{"compound": "K3RuO3", "space_group": "P4_2/mnm", "method": "r²SCAN", "density [g/cc]": 3.20, "energy above the lowest-energy combination of other phases [meV per atom]": 69, "atomization energy per atom [eV atom⁻¹]": 3.78}
{"compound": "InNbRuS5", "space_group": "Pm", "method": "r2SCAN+rVV10", "density [g/cc]": 4.90, "energy above the lowest-energy combination of other phases [meV per atom]": 82, "atomization energy per atom [eV atom⁻¹]": 4.81}
{"compound": "Ca4MgAgSi2", "space_group": "I4/mcm", "method": "r²SCAN", "density [g/cc]": 2.97, "atomization energy per atom [eV atom⁻¹]": 3.18, "density of states at the Fermi level [per eV per atom]": 0.506}
{"compound": "Fe2Pd", "space_group": "I4/mmm", "method": "r²SCAN", "density [g/cc]": 9.15, "atomization energy per atom [eV atom⁻¹]": 4.52, "density of states at the Fermi level [per eV per atom]": 0.813}